Calculated properties

According to r2SCAN+rVV10, trigonal Ba1 Nb1 S6 Ta1 (#143) has an energy spacing of the two uppermost valence bands of 0.00 eV.

According to r²SCAN, CrB (Cmcm) has an elastic constant C$_{11}$ of 543 GPa, an elastic constant C$_{12}$ of 143 GPa, an elastic constant C$_{13}$ of 150 GPa, an elastic constant C$_{22}$ of 616 GPa, an elastic constant C$_{23}$ of 124 GPa and an elastic constant C$_{33}$ of 577 GPa.

At the r²SCAN level, monoclinic Mg1 Ni4 Sn5 (#12) shows a CIELAB lightness L* of 81, an a* coordinate in CIELAB color space of -1, a CIELAB b* of 11 and a CIELAB chroma C* of 11.

At the r²SCAN level, tetragonal Ge2 Sc5 Sn1 (#140) shows an electric field gradient V$_{zz}$ at Sn of 0.21 ×10²¹ V/m², a quadrupole asymmetry parameter for tin of 0.00, an electric field gradient V$_{zz}$ at Ge of 4.83 ×10²¹ V/m², a quadrupole asymmetry parameter for germanium of 0.53, a Ge quadrupolar coupling magnitude of 22.9 MHz and a highest-frequency Ge NQR line of 3.73 MHz.